DFT results

We ran HISS on trigonal Fe7Ni2 (P-3m1) (remark: doubtful: the cells may be in different spin or electronic states, so their differences needn't come from the stated change) and found that its density of states within about 0.2 eV of the Fermi level is 0.196 states/eV per atom, its spin polarisation near the Fermi level is 13.66 % and its largest spin moment on one atom is 3.363 μB.
We ran PET-OMat-S (machine-learned potential) on tetragonal Hf5CrCo4 (P4/mmm) and found that its shear modulus (Hill average) is 59.93 GPa, its Young's modulus (Hill average) is 157.6 GPa, its elastic constant C11 is 234.6 GPa, its elastic constant C12 is 112.4 GPa, its elastic constant C13 is 94.40 GPa and its elastic constant C33 is 208.2 GPa.
We ran hybrid DFT (HSE06) on CaSnO3 (R-3) (+0.75% shear strain between [0001] and [1-100]) (remark: doubtful) and found that its hole mass (harmonic mean over directions) is 2.144 m_e.
We ran GW (G0W0 from HSE06) on rhombohedral SbN9 (R-3) (pressure: 1 GPa) and found that its theoretical band gap is 5.03 eV.
We ran DFT-PBEsol on trigonal Ta2CuCS2 (P3m1) and found that its volume is 14.2 Å³ per atom.
When Zr2Fe8SiGe3 (Amm2) (spins alternating (100) planes) is calculated with HISS, the density of states within about 0.4 eV of the Fermi level is 0.315 states/eV per atom, the largest spin moment on one atom is 3.032 μB and the energy relative to the ferromagnetic start is 23.28 meV per Fe atom.
When a sheet of BiOI (+2.25% biaxial strain in its plane) is calculated with HSE06@PBE, the theoretical band gap is 2.12 eV.
We ran DFT-PBEsol on rock-salt CdTe and found that its density of states within about 0.2 eV of the Fermi level is 0.462 states/eV per atom and its mean Fermi velocity is 6.010 10⁵ m/s.